{"compound": "the second transition state in the aqueous cleavage of the Si-N bond of Si(NHSiH3)(OH)2-NHSiH3 (a cluster model of silicon nitride) by OH⁻", "system": "3 further explicit waters, etchant at 1 mol/L, associative path; at this point: H transfer", "method": "ωB97M-V/SMD//B3LYP-D4", "Wiberg index of the scissile Si–N bond to the leaving group": 0.48, "q_IAO(central Si) [e]": 1.78, "charge of the departing N atom in the intrinsic atomic orbital basis [e]": -1.05}
{"compound": "first intermediate formed when water, aided by H3PO4, cleaves the Si-N bond of the silicon nitride model cluster Si(NH2)3-NHSi(NH2)3 in aqueous solution", "system": "3 further explicit waters, etchant at 1 mol/L, associative path; at this point: adduct", "method": "ωB97M-V/SMD//B3LYP-D4", "Wiberg index of the scissile Si–N bond to the leaving group": 0.68, "q_IAO(central Si) [e]": 1.71, "charge of the departing N atom in the intrinsic atomic orbital basis [e]": -1.20, "Wiberg index of the Si–O bond just formed": 0.42}
{"compound": "intermediate in the aqueous cleavage of the Si-N bond of Si(NH2)2F-NHSiH3 (a cluster model of silicon nitride) by OH⁻", "system": "no further explicit waters, etchant at 1 mol/L, associative path; at this point: adduct", "method": "ωB97M-V/SMD//B3LYP-D4", "Wiberg index of the scissile Si–N bond to the leaving group": 0.68, "q_IAO(central Si) [e]": 1.77, "charge of the departing N atom in the intrinsic atomic orbital basis [e]": -1.19, "Wiberg index of the Si–O bond just formed": 0.55}
{"compound": "first intermediate in the aqueous cleavage of the Si-N bond of Si(OSi(OH)3)(OH)2-NHSiH3 (a cluster model of nitride with silica on it) by acid hydrolysis with H3O⁺", "system": "3 further explicit waters, etchant at 1 mol/L, associative path; at this point: adduct", "method": "ωB97M-V/SMD//B3LYP-D4", "Wiberg index of the scissile Si–N bond to the leaving group": 0.45, "q_IAO(central Si) [e]": 1.88, "charge of the departing N atom in the intrinsic atomic orbital basis [e]": -0.93}
{"compound": "the first intermediate in the aqueous cleavage of the Si-N bond of Si(NHSiH3)2F-NHSiH3 (a cluster model of silicon nitride) by NH3", "system": "3 further explicit waters, etchant at 1 mol/L, associative path; at this point: adduct", "method": "ωB97M-V/SMD//B3LYP-D4", "Wiberg index of the scissile Si–N bond to the leaving group": 0.74, "q_IAO(central Si) [e]": 1.76, "charge of the departing N atom in the intrinsic atomic orbital basis [e]": -1.17, "Wiberg index of the Si–O bond just formed": 0.53}
{"compound": "second transition state in the aqueous cleavage of the Si-N bond of Si(OH)2-NH in the ring Si(OH)2NH(SiH2NH) (a cluster model of silicon nitride) by water (helped by H3PO4)", "system": "3 further explicit waters, etchant at 1 mol/L, associative path; at this point: Si-N breaks and 2 H transfers", "method": "ωB97M-V/SMD//B3LYP-D4", "Wiberg index of the scissile Si–N bond to the leaving group": 0.33, "q_IAO(central Si) [e]": 1.82, "charge of the departing N atom in the intrinsic atomic orbital basis [e]": -0.96}
{"compound": "the fifth transition state in the aqueous cleavage of the Si-N bond of Si(NH2)3-NHSi(OH)3 (a cluster model of silicon nitride) by HF with H3O⁺", "system": "3 further explicit waters, etchant at 1 mol/L, its parts already together, associative path; at this point: 2 H transfers", "method": "ωB97M-V/SMD//B3LYP-D4", "Wiberg index of the scissile Si–N bond to the leaving group": 0.46, "q_IAO(central Si) [e]": 1.78, "charge of the departing N atom in the intrinsic atomic orbital basis [e]": -0.98}
{"compound": "second transition state in the aqueous cleavage of the Si-N bond of Si(NHSiH3)3-NH2 (a cluster model of silicon nitride) by water (helped by ethylenediamine)", "system": "3 further explicit waters, etchant at 1 mol/L, associative path; at this point: H transfer", "method": "ωB97M-V/SMD//B3LYP-D4", "Wiberg index of the scissile Si–N bond to the leaving group": 0.51, "q_IAO(central Si) [e]": 1.69, "charge of the departing N atom in the intrinsic atomic orbital basis [e]": -0.88}
{"compound": "third intermediate in the aqueous cleavage of the Si-N bond of Si(NH2)2(OH)-NHSiH3 (a cluster model of silicon nitride) by HF2⁻", "system": "3 further explicit waters, etchant at 1 mol/L, associative path; at this point: adduct", "method": "ωB97M-V/SMD//B3LYP-D4", "Wiberg index of the scissile Si–N bond to the leaving group": 0.41, "q_IAO(central Si) [e]": 1.80, "charge of the departing N atom in the intrinsic atomic orbital basis [e]": -0.96, "Wiberg index of the Si–F bond just formed": 0.49}
{"compound": "first intermediate in the aqueous cleavage of the Si-N bond of Si(NH2)3-NH2 (a cluster model of silicon nitride) by acid hydrolysis with H3O⁺", "system": "3 further explicit waters, etchant at 1 mol/L, associative path; at this point: adduct", "method": "ωB97M-V/SMD//B3LYP-D4", "Wiberg index of the scissile Si–N bond to the leaving group": 0.46, "q_IAO(central Si) [e]": 1.72, "charge of the departing N atom in the intrinsic atomic orbital basis [e]": -0.76, "Wiberg index of the Si–O bond just formed": 0.38}
{"compound": "fourth transition state in the aqueous cleavage of the Si-N bond of Si(NH2)2F-NH2 (a cluster model of silicon nitride) by acid hydrolysis with H3O⁺", "system": "3 further explicit waters, etchant at 1 mol/L, associative path; at this point: Si-O forms", "method": "ωB97M-V/SMD//B3LYP-D4", "remark": "the vibrations don't confirm a saddle", "Wiberg index of the scissile Si–N bond to the leaving group": 0.47, "q_IAO(central Si) [e]": 1.83, "charge of the departing N atom in the intrinsic atomic orbital basis [e]": -0.75, "WBI of the forming Si–O bond": 0.23}
{"compound": "first transition state in the aqueous cleavage of the Si-N bond of SiH2(NH2)-NHSiH3 (a cluster model of hydrogen-rich nitride or polysilazane) by water (helped by H3PO4)", "system": "3 further explicit waters, etchant at 1 mol/L, associative path; at this point: Si-O forms", "method": "ωB97M-V/SMD//B3LYP-D4", "Wiberg index of the scissile Si–N bond to the leaving group": 0.87, "q_IAO(central Si) [e]": 1.24, "charge of the departing N atom in the intrinsic atomic orbital basis [e]": -1.16, "WBI of the forming Si–O bond": 0.21}
{"compound": "third intermediate in the aqueous cleavage of the Si-N bond of Si(NH2)3-NHCH3 (a cluster model of SiCN) by HF with H3O⁺", "system": "3 further explicit waters, etchant at 1 mol/L, its parts already together, associative path; at this point: adduct", "method": "ωB97M-V/SMD//B3LYP-D4", "Wiberg index of the scissile Si–N bond to the leaving group": 0.53, "q_IAO(central Si) [e]": 1.75, "charge of the departing N atom in the intrinsic atomic orbital basis [e]": -0.65, "Wiberg index of the Si–O bond just formed": 0.79}
{"compound": "first transition state in the aqueous cleavage of the Si-N bond of Si(NH2)(OH)2-N(SiH3)2 (a cluster model of silicon nitride) by water", "system": "3 further explicit waters, in pure water, associative path; at this point: Si-O forms and 2 H transfers", "method": "ωB97M-V/SMD//B3LYP-D4", "Wiberg index of the scissile Si–N bond to the leaving group": 0.68, "q_IAO(central Si) [e]": 1.80, "charge of the departing N atom in the intrinsic atomic orbital basis [e]": -1.34, "WBI of the forming Si–O bond": 0.40}
{"compound": "the fourth intermediate in the aqueous cleavage of the Si-N bond of Si(NH2)2F-NHSiH3 (a cluster model of silicon nitride) by NH2O⁻", "system": "3 further explicit waters, etchant at 1 mol/L, associative path; at this point: adduct", "method": "ωB97M-V/SMD//B3LYP-D4", "Wiberg index of the scissile Si–N bond to the leaving group": 0.42, "q_IAO(central Si) [e]": 1.76, "charge of the departing N atom in the intrinsic atomic orbital basis [e]": -0.96}
{"compound": "first transition state in SiCN hydrolysis in liquid water, modeled as Si-N bond breaking in the Si(NH2)3-NHSi(CH3)3 cluster", "system": "3 further explicit waters, in pure water, associative path; at this point: Si-O forms", "method": "ωB97M-V/SMD//B3LYP-D4", "Wiberg index of the scissile Si–N bond to the leaving group": 0.79, "q_IAO(central Si) [e]": 1.73, "charge of the departing N atom in the intrinsic atomic orbital basis [e]": -1.18, "WBI of the forming Si–O bond": 0.16}
{"compound": "intermediate in the aqueous cleavage of the Si-N bond of Si(OH)3-NH2 (a cluster model of silicon nitride) by water", "system": "1 further explicit water, in pure water, associative path; at this point: adduct", "method": "ωB97M-V/SMD//B3LYP-D4", "Wiberg index of the scissile Si–N bond to the leaving group": 0.41, "q_IAO(central Si) [e]": 1.87, "charge of the departing N atom in the intrinsic atomic orbital basis [e]": -0.76}
{"compound": "first intermediate in the aqueous cleavage of the Si-N bond of Si(OH)3-NH2 (a cluster model of silicon nitride) by F⁻", "system": "4 further explicit waters, etchant at 1 mol/L, associative path; at this point: adduct", "method": "ωB97M-V/SMD//B3LYP-D4", "Wiberg index of the scissile Si–N bond to the leaving group": 0.72, "q_IAO(central Si) [e]": 1.86, "charge of the departing N atom in the intrinsic atomic orbital basis [e]": -1.01, "Wiberg index of the Si–F bond just formed": 0.42}
{"compound": "the first transition state in the aqueous cleavage of the Si-N bond of Si(OH)3-NH2 (a cluster model of silicon nitride) by two HF", "system": "3 further explicit waters, etchant at 1 mol/L, its parts already together, associative path; at this point: Si-F forms and H transfer", "method": "ωB97M-V/SMD//B3LYP-D4", "Wiberg index of the scissile Si–N bond to the leaving group": 0.50, "q_IAO(central Si) [e]": 1.91, "charge of the departing N atom in the intrinsic atomic orbital basis [e]": -0.78, "WBI of the forming Si–F bond": 0.18}
{"compound": "third intermediate in the aqueous cleavage of the Si-N bond of Si(NH2)2F-NHSiH3 (a cluster model of silicon nitride) by HF", "system": "6 further explicit waters, etchant at 1 mol/L, associative path; at this point: adduct", "method": "ωB97M-V/SMD//B3LYP-D4", "Wiberg index of the scissile Si–N bond to the leaving group": 0.67, "q_IAO(central Si) [e]": 1.84, "charge of the departing N atom in the intrinsic atomic orbital basis [e]": -1.20, "Wiberg index of the Si–O bond just formed": 0.44}
{"compound": "second intermediate for Si-N bond breaking in silicon nitride wet etching (cluster model Si(NHSiH3)2F-NHSiH3, aqueous, H2O attack assisted by HF)", "system": "3 further explicit waters, etchant at 1 mol/L, associative path; at this point: adduct", "method": "ωB97M-V/SMD//B3LYP-D4", "Wiberg index of the scissile Si–N bond to the leaving group": 0.76, "q_IAO(central Si) [e]": 1.79, "charge of the departing N atom in the intrinsic atomic orbital basis [e]": -1.18, "Wiberg index of the Si–O bond just formed": 0.72}
{"compound": "second TS of Si-N bond scission by H3PO4 in aqueous solution (SiF3-NH2 cluster model of silicon nitride)", "system": "3 further explicit waters, etchant at 1 mol/L, associative path; at this point: H transfer", "method": "ωB97M-V/SMD//B3LYP-D4", "Wiberg index of the scissile Si–N bond to the leaving group": 0.66, "q_IAO(central Si) [e]": 2.01, "charge of the departing N atom in the intrinsic atomic orbital basis [e]": -0.93}
{"compound": "first intermediate in the aqueous cleavage of the Si-N bond of SiF3-NHSiH3 (a cluster model of silicon nitride) by HF with H3PO4", "system": "3 further explicit waters, etchant at 1 mol/L, its parts already together, associative path; at this point: adduct", "method": "ωB97M-V/SMD//B3LYP-D4", "Wiberg index of the scissile Si–N bond to the leaving group": 0.72, "q_IAO(central Si) [e]": 2.01, "charge of the departing N atom in the intrinsic atomic orbital basis [e]": -1.17}
{"compound": "first intermediate (INT1) in the aqueous reaction of H3PO4 with Si(NH2)3-NHSiH3 (silicon nitride cluster model, Si-N scission)", "system": "3 further explicit waters, etchant at 1 mol/L, associative path; at this point: adduct", "method": "ωB97M-V/SMD//B3LYP-D4", "Wiberg index of the scissile Si–N bond to the leaving group": 0.73, "q_IAO(central Si) [e]": 1.71, "charge of the departing N atom in the intrinsic atomic orbital basis [e]": -1.18, "Wiberg index of the Si–O bond just formed": 0.48}